Computed values

DFT-HSE06 run on a C dangling bond (backed by three Si) near the interface of SiO2 on the polar faces of 4H-SiC, 0.8 Å into the 4H-SiC from interface 2, the C face, (000-1), of 4H-SiC against SiO2, total charge 0, reaction: C-F → bare C + F in a nearby bond (remark: one path at one site in one model; the products have a lower arrangement; a lower spin state wasn't relaxed; not checked against measurements) finished: reverse barrier = 0.24 eV
HISS run on an O vacancy near the interface of SiO2 on Si0.75Ge0.25(001) strained to Si, 5.7 Å into the amorphous SiO2 from interface 1, total charge +1, reaction: Si-H-Si → Si-Si + H on a nearby anion (remark: one path at one site in one model; the products have a lower arrangement; not checked against measurements) finished: reverse barrier = 1.59 eV, reaction energy (final less initial state) = 1.17 eV
rev-vdW-DF2//r2SCAN+rVV10 run on hydroxylated wz-ZnO(0001) with 5.6 bridging OH per nm², reaction OH* + EtSH → SEt* + H2O (surface group's replacement), periodic surface cell, 1.08 nm² (remark: not checked against measurements; a higher saddle may lie on the way; the polar slab has an unscreened field; the product isn't quite the equation's; the saddle covers only a later part of the step; the saddle covers only part of the step) finished: reverse barrier (from the adsorbed products) = 0.01 eV
ωB97M-V//r2SCAN+rVV10 run on bare tetragonal SrTiO3(001), SrO-ended, etch step PF3(g) → F (on 3 Sr and 1 Ti) + PF2 (on 1 O and 2 Sr), with the surface's Ti-O, Sr-O and Sr-O parted (PF3 breaking its P-F bond), 1.21 nm² cell (remark: not checked against measurements; the path starts from an adduct; the saddle covers only a later part of the step; the saddle covers only part of the step; the saddle may be that of another motion) finished: reverse barrier = 0.33 eV
HISS run on Ge_2Si≡Ge• centre near the interface of SiO2 on relaxed Si0.25Ge0.75(001), 0.5 Å into the Si0.25Ge0.75 from interface 2, total charge +1, reaction: Ge-H → bare Ge + H in a nearby bond (remark: one path at one site in one model; the products have a lower arrangement; the same calculation in HSE06 missed its lab check) finished: reverse barrier = 0.78 eV
ωB97M-V//r2SCAN+rVV10 run on hydroxylated m-ZrO2(-111) surface bearing 2.3 terminal and 2.3 bridging OH plus 2.3 H2O per nm², reaction O-H* + Hf(NEtMe)4 → O-Hf(NEtMe)3* + HNEtMe (first ligand exchange), periodic surface cell, 1.33 nm² (remark: r2SCAN+rVV10 missed its lab check on barriers; a higher saddle may lie on the way; the saddle covers only a later part of the step; the saddle covers only part of the step) finished: reverse barrier (from the adsorbed products) = 0.81 eV
RPBE run on an As dangling bond (backed by two Ga) near the interface of Al2O3 on As-terminated GaAs(001), 0.7 Å into the GaAs from interface 1, the upper As-terminated (001) face of GaAs against Al2O3, total charge 0, reaction: As-H + H′2 → As-H′ + HH′ (remark: one path at one site in one model; an end point may not be fully relaxed; more than one step, with one saddle converged; the path dips below its end; not checked against measurements) finished: reverse barrier = 0.77 eV
RPBE run on N dangling bond (backed by three Ga) near the interface of Al2SiO5 on GaN(0001), 1.0 Å into the GaN from interface 2, the N face, (000-1), of GaN against Al2SiO5, total charge 0, reaction: N-H → bare N + H on a nearby anion (remark: one path at one site in one model; the products have a lower arrangement; not checked against measurements) finished: reverse barrier = 0.10 eV, reaction energy (final less initial state) = 1.69 eV
HSE06-D3(BJ)//r2SCAN+rVV10 with a ωB97M-V cluster correction run on H-terminated Si(110) (one H per surface Si atom), etch step (*Si)Si(OH)3 + H2O2(g) → *Si(OH) + Si(OH)4(g) (H2O2 breaking the last Si-Si back bond; once the site has reacted with 2 H2O), supercell cross-section 1.25 nm² (remark: r2SCAN+rVV10 missed its lab check on barriers; a lower path may exist; may include the relief of strain in an etched pit) finished: reverse barrier (from the adsorbed products) = 8.11 eV
HISS run on an N dangling bond (backed by three Ga) near the interface of HfO2 on GaN(0001), 1.2 Å into the GaN from interface 2, the N face, (000-1), of GaN against HfO2, total charge 0, reaction: N• + H2 → N-H + H (remark: one path at one site in one model; the released atom ends up bonded, not free; the products have a lower arrangement; not checked against measurements) finished: reverse barrier = 2.64 eV, reaction energy (final less initial state) = -2.31 eV
HISS run on dangling bond of Si3≡Si• type near the Si(001)/Al2O3 interface, 0.5 Å into the Si from interface 2, the lower (001) face of Si against Al2O3, total charge 0, reaction: Si-H + H2O → Si-OH + H2 (remark: one path at one site in one model; not checked against measurements) finished: reverse barrier = 2.33 eV
HSE06-D3(BJ)//r2SCAN+rVV10 with a CCSD(T) cluster correction run on NH2/NH-terminated β-Si3N4(0001) (6.0 NH2/nm², 6.0 NH/nm²), etch step (*N)2(*NH)Si(OH) + HCOOH(g) → (*N)(*NH)Si(OCHO)(OH) + *NH (HCOOH breaking the Si-N back bond (to *N)), supercell cross-section 1.50 nm² (remark: r2SCAN+rVV10 missed its lab check on barriers; a higher saddle may lie on the way) finished: reverse barrier = 0.21 eV
DFT-HSE06 run on oxygen vacancy near the SiO2/Ge(001) interface, 0.5 Å into the amorphous SiO2 from interface 1, total charge +1, reaction: Si-H-Ge → Si-Ge + H on a nearby anion (remark: one path at one site in one model; the products have a lower arrangement; not checked against measurements) finished: reverse barrier = 1.86 eV, reaction energy (final less initial state) = -0.15 eV
r2SCAN+rVV10 run on hydroxylated α-cristobalite SiO2(101) with 4.9 single silanols per nm², reaction OH* + CF3COOH → O2CCF3* + H2O (surface group's replacement), periodic surface cell, 1.63 nm² (remark: not checked against measurements; a higher saddle may lie on the way; the saddle covers only a later part of the step; the saddle covers only part of the step) finished: reverse barrier (from the adsorbed products) = 0.64 eV
HISS run on As dangling bond (backed by one Al, one Ga and one In) near the interface of Al2O3 on As-terminated In0.5Ga0.5As(001), 1.0 Å into the In0.5Ga0.5As from interface 2, the lower As-terminated (001) face of In0.5Ga0.5As against Al2O3, total charge 0, reaction: As-H + HCl → As-Cl + H2 (remark: one path at one site in one model; an end point may not be fully relaxed; more than one step, with one saddle converged; the path dips below its end; not checked against measurements) finished: reverse barrier = 0.73 eV
HSE06-D3(BJ)//r2SCAN+rVV10 run on hydroxylated bixbyite In2O3(111), with 3.4 bridging OH per nm², reaction OH* + MeSO3H → O3SMe* + H2O (surface group's replacement), 1.78 nm² cell (remark: not checked against measurements; a barrierless path may exist; a higher saddle may lie on the way; a lower path may exist; the product isn't quite the equation's; the saddle covers only a later part of the step; the saddle covers only part of the step) finished: reverse barrier (from the adsorbed products) = 0.32 eV